Simulation summary

reaction of adsorbed NH with adsorbed O to give adsorbed OH and adsorbed N on the (111) surface of NiSi terminated by both Ni and Si
functional: harmonic transition-state theory on optB88-vdW//rev-vdW-DF2
remark: the same calculation in rev-vdW-DF2 missed its lab check on barriers; a much lower path may exist
log10 of the forward rate constant in s⁻¹ at 200 °C, per site at unit coverages: 0.7
log10 of the forward rate constant in s⁻¹ at 300 °C, per site at unit coverages: 2.9
log10 of the forward rate constant in s⁻¹ at 400 °C, per site at unit coverages: 4.4
base-10 logarithm of the per-site reverse rate constant in s⁻¹ at 300 °C and unit coverages: 7.8

reaction Al(CH3)2Cl* + TaI5* → Al(CH3)2ClI* + TaI4* on the Al-terminated Al3Ta(110) surface
functional: harmonic transition-state theory on RPBE//rev-vdW-DF2
remark: close to its periodic image, so may depend on the cell's size; further bonds break past the saddle
log10 of the forward rate constant in s⁻¹ at 200 °C, per site at unit coverages: -1.1
log10 of the forward rate constant in s⁻¹ at 300 °C, per site at unit coverages: 1.1
log10 of the forward rate constant in s⁻¹ at 400 °C, per site at unit coverages: 2.7
base-10 logarithm of the per-site reverse rate constant in s⁻¹ at 300 °C and unit coverages: -10.2

elementary step MoO2Cl2* + H* ⟶ MoO2Cl* + HCl* on H-precovered Mo(110) at 10.7 H per nm², 1.12 nm² cell
functional: harmonic transition-state theory on optB88-vdW//rev-vdW-DF2
remark: the same calculation in rev-vdW-DF2 missed its lab check on clean surfaces' barriers; the layer rearranges into a higher form than its reference, and a lower one may exist; it may split as it lands; only an estimate, as no saddle converged; may be too fast, as any rise to the separated fragments isn't counted
log10 of the forward rate constant in s⁻¹ at 200 °C, per site at unit coverages: -7.3
log10 of the forward rate constant in s⁻¹ at 300 °C, per site at unit coverages: -3.2
log10 of the forward rate constant in s⁻¹ at 400 °C, per site at unit coverages: -0.3

CHNH2(a) → CHNH(a) + H(a) on the Al-terminated (100) face of RuAl
functional: harmonic transition-state theory on optB88-vdW//rev-vdW-DF2
remark: the same calculation in rev-vdW-DF2 missed its lab check on barriers
decadic logarithm of the forward rate coefficient in s⁻¹ at 200 °C: 6.8
decadic logarithm of the forward rate coefficient in s⁻¹ at 300 °C: 8.0
decadic logarithm of the forward rate coefficient in s⁻¹ at 400 °C: 8.8
base-10 logarithm of the per-site reverse rate constant in s⁻¹ at 300 °C and unit coverages: 0.4

the reaction SiOCH(CH2N(CH3)2)(CH3)* → dmap* + Si* on Ni(111), dmap: 1-dimethylamino-2-propoxide
functional: harmonic transition-state theory on optB88-vdW//rev-vdW-DF2
remark: the same calculation in rev-vdW-DF2 missed its lab check on barriers
decadic logarithm of the forward rate coefficient in s⁻¹ at 200 °C: 1.8
decadic logarithm of the forward rate coefficient in s⁻¹ at 300 °C: 3.7
decadic logarithm of the forward rate coefficient in s⁻¹ at 400 °C: 5.1
base-10 logarithm of the per-site reverse rate constant in s⁻¹ at 300 °C and unit coverages: 7.5

reaction Ru(Cp)* + O* → Ru(cyclo[CCHCHCHCH])* + OH* on Ru(0001)
functional: harmonic transition-state theory on RPBE//rev-vdW-DF2
log10 of the forward rate constant in s⁻¹ at 200 °C, per site at unit coverages: -9.0
log10 of the forward rate constant in s⁻¹ at 300 °C, per site at unit coverages: -5.3
log10 of the forward rate constant in s⁻¹ at 400 °C, per site at unit coverages: -2.7
base-10 logarithm of the per-site reverse rate constant in s⁻¹ at 300 °C and unit coverages: 5.8

dissociation of adsorbed C2H2 into 2 adsorbed CH on Ir(111) at a C precoverage of 3.9 nm⁻², 1.03 nm² cell
functional: harmonic transition-state theory on r2SCAN+rVV10//rev-vdW-DF2
remark: the same calculation in rev-vdW-DF2 missed its lab check on clean surfaces' barriers; the search may have missed a lower arrangement of the layer; the barrier may be far too high, as the top wasn't joined to the reactant; no saddle, as the path falls straight to the products
decadic logarithm of the forward rate coefficient in s⁻¹ at 200 °C: 4.3
decadic logarithm of the forward rate coefficient in s⁻¹ at 300 °C: 5.8
decadic logarithm of the forward rate coefficient in s⁻¹ at 400 °C: 6.8
base-10 logarithm of the per-site reverse rate constant in s⁻¹ at 300 °C and unit coverages: 3.3

reaction SiC* → C* + Si* on Si-terminated Mo3Si(110)
functional: harmonic transition-state theory on rev-vdW-DF2
remark: this method missed its lab check on barriers
decadic logarithm of the forward rate coefficient in s⁻¹ at 200 °C: 3.8
decadic logarithm of the forward rate coefficient in s⁻¹ at 300 °C: 5.4
decadic logarithm of the forward rate coefficient in s⁻¹ at 400 °C: 6.5
base-10 logarithm of the per-site reverse rate constant in s⁻¹ at 300 °C and unit coverages: 8.8